First-principles data

- gaseous InCl(NMe3), name: chloro(trimethylamine)indium: PBE0-D3(BJ)//ωB97X-D3(BJ) (remark: not checked against measurements) vertical ionization energy 7.97 eV, adiabatic IP 7.68 eV, adiabatic electron affinity 0.22 eV, vertical detachment energy of the anion 0.30 eV
- gaseous YCl2(NCO), name: dichloro(isocyanato)yttrium: B2GP-PLYP-D3(BJ)//ωB97X-D3(BJ) (remark: not checked against measurements) vertical ionization energy 11.04 eV, adiabatic IP 10.43 eV, EA_v 1.43 eV, adiabatic electron affinity 1.57 eV, vertical detachment energy of the anion 1.77 eV
- gaseous iPr, name: isopropyl radical: r²SCAN-D4//ωB97X-D3(BJ) (remark: not checked against measurements) vertical ionization energy 7.78 eV
- gaseous InOCl, name: chlorooxoindium: ωB97M-V//ωB97X-D3(BJ) (remark: not checked against measurements) vertical ionization energy 9.54 eV, adiabatic IP 9.31 eV, EA_v 0.97 eV, adiabatic electron affinity 2.12 eV
- gaseous PbBr, name: lead monobromide: CCSD(T)//ωB97X-D3(BJ) (remark: not checked against measurements) vertical ionization energy 7.35 eV, adiabatic IP 7.30 eV, EA_v 1.14 eV, adiabatic electron affinity 1.31 eV, vertical detachment energy of the anion 1.36 eV
- gaseous SFCl, name: chlorofluorosulfur: r²SCAN-D4//ωB97X-D3(BJ) (remark: not checked against measurements) vertical ionization energy 9.56 eV, vertical detachment energy of the anion 3.28 eV
- gaseous AlHEt2, name: diethylhydridoaluminium: ωB97M-V//ωB97X-D3(BJ) vertical ionization energy 9.26 eV, adiabatic IP 8.50 eV
- gaseous AlH2(OSiMe3), name: dihydrido(trimethylsiloxo)aluminium: ωB97M-V//ωB97X-D3(BJ) (remark: not checked against measurements) vertical ionization energy 10.04 eV, adiabatic IP 9.13 eV, adiabatic electron affinity 0.11 eV, vertical detachment energy of the anion 1.04 eV
- gaseous TaO(OH)2, name: dihydroxooxotantalum: PBE0-D3(BJ)//ωB97X-D3(BJ) (remark: not checked against measurements) vertical ionization energy 8.32 eV, adiabatic IP 7.75 eV, EA_v 0.94 eV, adiabatic electron affinity 1.05 eV, vertical detachment energy of the anion 1.17 eV
- gaseous La(SH), name: (sulfanyl)lanthanum: ωB97M-V//ωB97X-D3(BJ) (remark: not checked against measurements; spin-contaminated; not a one-electron transition, so may not be a spectrum's first strong band) vertical ionization energy 5.57 eV
- gaseous AlMe(SMe), name: (methanethiolato)(methyl)aluminium: r²SCAN-D4//ωB97X-D3(BJ) (remark: not checked against measurements) vertical ionization energy 7.37 eV, adiabatic IP 6.61 eV, EA_v 0.83 eV, adiabatic electron affinity 1.22 eV, vertical detachment energy of the anion 1.49 eV
- gaseous IrCl2, name: iridium dichloride: PBE0-D3(BJ)//ωB97X-D3(BJ) (remark: not checked against measurements) vertical ionization energy 9.80 eV, adiabatic IP 9.77 eV, EA_v 2.83 eV, adiabatic electron affinity 2.94 eV, vertical detachment energy of the anion 3.08 eV